Calculated properties

* CdHgMg₂Se₄ in No. 156: DFT (PBEsol) theoretical energy gap 0.49 eV
* Ru₂V₃W, (010) slab, roughly 13 Å in thickness, a {110} face of the cubic parent, outermost ruthenium substituted with iron: DFT (r2SCAN) (remark: doubtful) theoretical energy gap 0.00 eV
* N₂O₃Zr₈ in No. 12, (110) face, 16.4 Å slab: DFT (PBEsol) theoretical energy gap 0.00 eV
* Au₃V in No. 129, (101) face, 9.1 Å slab: DFT (r2SCAN) theoretical energy gap 0.00 eV
* PoSn in No. 216: DFT (r2SCAN) theoretical energy gap 0.00 eV
* RuSnTiV in No. 216: hybrid DFT (HSE06) (remark: doubtful) theoretical energy gap 0.55 eV
* RuTaZr, (110) slab, thickness: approx. 11 Å: HSE12s theoretical energy gap 0.00 eV
* CdI2-type S₂Si: r2SCAN+D3(BJ) theoretical energy gap 1.73 eV
* CoMg₂Sn in No. 194: hybrid DFT (HSE06) theoretical energy gap 0.00 eV
* AgTaZr in No. 129, (100) face, 5.1 Å slab: TASK theoretical energy gap 0.00 eV
* As₄GaIn₄Sb in No. 119, (100) face, 8.6 Å slab: DFT (LDA) theoretical energy gap 0.59 eV
* AcKSeTe in No. 160, (112̄0) face, 9.3 Å slab: hybrid DFT (HSE06) theoretical energy gap 2.81 eV
* Hf2ZrTaSe8 in Pm: vdW-DF2 theoretical energy gap 0.00 eV
* CrRu₂ in No. 12: hybrid DFT (HSE06) theoretical energy gap 0.00 eV
* GeLi₂PbSe₄ in No. 121, (100) face, 6.8 Å slab: hybrid DFT (HSE06) theoretical energy gap 2.48 eV
* CoLaSi₃ in No. 107: hybrid DFT (HSE06) theoretical energy gap 0.00 eV
* HfN₅VZr₃ in No. 107, (110) face, 9.0 Å slab: HSE12s (remark: not the ground state) theoretical energy gap 0.00 eV
* Mg₂Pd₂Sc in No. 164, (112̄0) face, 9.0 Å slab: hybrid DFT (HSE06) theoretical energy gap 0.00 eV
* BiGa₂Mg₅ in No. 139: hybrid DFT (HSE06) theoretical energy gap 0.00 eV
* CaSnCd2O4 in Pmm2: PBEsol0 theoretical energy gap 2.43 eV
* In₂NTi₆ in No. 225: hybrid DFT (HSE06) theoretical energy gap 0.00 eV
* CoCu₂Pd₆ in No. 71: DFT (PBEsol) theoretical energy gap 0.00 eV
* Au₃Sn₄ in No. 12, (100) face, 11.3 Å slab: HSEsol theoretical energy gap 0.00 eV
* BaP₂SrZn in No. 36: hybrid DFT (HSE06) theoretical energy gap 1.35 eV
* CaGa₂Pt₂ in No. 139: HSEsol theoretical energy gap 0.00 eV
* CCrNNb in No. 160, (112̄0) face, 7.6 Å slab: DFT (PBEsol) theoretical energy gap 0.00 eV
* Hf₃In₄ in No. 127, (100) face, 15.2 Å slab: DFT (LDA) theoretical energy gap 0.00 eV
* As₂BaCaZn in No. 36, (110) face, 8.4 Å slab: HSEsol theoretical energy gap 1.68 eV
* ScCoP in Pnma, (010) surface, 7.4 Å film: HISS theoretical energy gap 0.73 eV
* SrPt3Ga2 in P6/mmm: HSE12+SOC theoretical energy gap 0.00 eV
* C₂NTi₆ in No. 136: N12 theoretical energy gap 0.00 eV
* Cs₂H₆Si in No. 225, (110) face, 8.9 Å slab: HISS+SOC theoretical energy gap 3.63 eV